compound; symmetry; system; functional; remark; result
monoclinic HfO₂; #14; tungsten replacing hafnium adjacent to hydrogen at an interstitial site, M_tot = 1 μ_B at q = 0, M_tot = 2 μ_B at q = -1; HISS + one-dimensional multiphonon theory with HSE06 coupling; "other routes probably dominate; such values missed their lab check badly, and real capture can be far faster"; electron capture cross-section σn at room temperature via direct multiphonon emission, defect charge q = 0 before capture 3.3e-17 cm²
cubic GaP; -; antimony replacing gallium, M_tot = 0 μ_B at q = 0, M_tot = 1 μ_B at q = -1; HSE06 + one-dimensional multiphonon theory; such values missed their lab check badly, and real capture can be far faster; "electron capture cross-section σn at room temperature via direct multiphonon emission, defect charge q = 0 before capture 3e-15 cm²; electron capture cross-section σn at 150 K via direct multiphonon emission, defect charge q = 0 before capture 1.7e-15 cm²; electron capture cross-section σn at 450 K via direct multiphonon emission, defect charge q = 0 before capture 3.1e-15 cm²; electron trapping coefficient at room temperature via direct multiphonon emission, trap charge state 0 prior to capture 5.6e-08 cm³/s; apparent activation energy for thermally activated electron capture, from σn(T) near 300 K, capture at charge 0 0.01 eV"
C; Fd-3m; Na on C's site, net spin 1 μB at charge -2 and 0 μB at charge -3; r²SCAN + one-dimensional multiphonon theory with HSE06 coupling; "an unsure charge correction; the carrier changes its orbital on the way; other routes probably dominate; the repulsion is overstated; such values missed their lab check badly, and real capture can be far faster"; electron capture cross-section σn at room temperature via direct multiphonon emission, defect charge q = -2 before capture 1.3e-21 cm²
4H-SiC; -; scandium replacing silicon adjacent to a carbon vacancy, C_h–Si_k site pair, total magnetization 1 μ_B (q = 0) and 0 μ_B (q = -1); HISS + one-dimensional multiphonon theory with HSE06 coupling; "the spin is unsure; such values missed their lab check badly, and real capture can be far faster"; electron capture cross-section σn at room temperature via direct multiphonon emission, defect charge q = 0 before capture 1.1e-17 cm²